First-principles data

hexagonal Ru in P6₃/mmc, no. 194, Cl-H complex (off-center substitutional Cl at the Ru site, interstitial H), pair at 2.37 Å in a cell of 96 lattice sites, no bridging host atoms, 3 Ru in the first shell of Cl, 5 in that of H / r²SCAN (remark: not checked against measurements; may include binding to the vacancy beside Cl) / binding energy (positive if they attract): 0.326 eV
RuAl in Pm-3m, pair of C atoms occupying interstitial sites, CsCl-type host, 108-site supercell, C–C distance 1.51 Å, 3 host neighbours shared, environment of each C 2 Al + 4 Ru / PBEsol on rescaled r2SCAN geometries (remark: not checked against measurements) / binding energy (positive if they attract): -0.336 eV
one vanadium atom on free-standing monolayer 1H-WSe2 with a vacancy of one tungsten and all its six selenium neighbours / HSE06+rVV10 on r2SCAN+rVV10 geometries (remark: the same calculation in r2SCAN+rVV10 missed its lab check; includes a lasting relaxation of the sheet; the empty opening is metastable) / binding energy (at its deepest site, against the free atom, positive if bound): 6.15 eV / energy relative to the free atom (at the transition state for passing through): -5.06 eV / energy relative to an adatom on the pristine sheet (at its deepest site): -4.94 eV / energy relative to an adatom on the pristine sheet (at the transition state for passing through): -3.85 eV
system of one B atom and a single unsupported 1H-WSe2 sheet without defects / r2SCAN+rVV10 (remark: barely checked against measurements; a lower site may be missing) / binding energy (at its deepest site, against the free atom, positive if bound): 3.22 eV